DFT results

orthorhombic K2PdSe2 [Immm] by r2SCAN+rVV10 => dE_g/dP 18.2 meV/GPa, computed volume deformation potential of the band gap aV -0.60 eV, computed direct-gap volume deformation potential aV -1.08 eV, bulk modulus 33.1 GPa
cubic TiFeCoGa [F-43m] by r2SCAN => dE_g/dP -0.2 meV/GPa, computed volume deformation potential of the band gap aV 0.05 eV, computed direct-gap volume deformation potential aV 0.03 eV, bulk modulus 213 GPa
orthorhombic ordered AgSn0.5Ge0.5S2 [Ama2] by r2SCAN => dE_g/dP -76.9 meV/GPa, computed volume deformation potential of the band gap aV 2.37 eV, computed direct-gap volume deformation potential aV 2.16 eV, bulk modulus 30.9 GPa